With a mean-field microkinetic model on rev-vdW-DF2 (worse than guessing on published processes), we obtain for RuSi deposition on (110)-oriented, Ru/Si-terminated CsCl-type RuSi by thermal ALD with Ru3(CO)12 dosed before SiH3CH3 (doses: 10 Pa for 2 s then 100 Pa for 10 s, with 5 s purges) (remark: this model missed its lab check; growth from the precursor alone may be false; the model has no sink for the precursor's carbon, so any that stays limits growth; saturation is unsure, as dense layers rebuild the surface; no growth of RuSi, with solid C favoured; that may be false, as this functional puts deposition too far uphill) a net growth per cycle (GPC) of Ru at 400 °C of 0.00 atoms/nm² and a net growth per cycle (GPC) of Si at 400 °C of 0.00 atoms/nm².
With a mean-field microkinetic model on r2SCAN+rVV10//rev-vdW-DF2 (worse than guessing on published processes), we obtain for thermal ALD of Ru on Ru(0001) from Ru(C6H6)(tmm), then O3, then H2 (doses: 10 Pa for 2 s then 100 Pa for 10 s then 100 Pa for 10 s, with 5 s purges, tmm: trimethylenemethane) (remark: this model missed its lab check; the model has no sink for the precursor's carbon, so any that stays limits growth; no growth of Ru, with solid RuO2 favoured; that may be false, as this functional puts deposition too far uphill) a net growth per cycle (GPC) of Ru at 100 °C of 0.00 atoms/nm².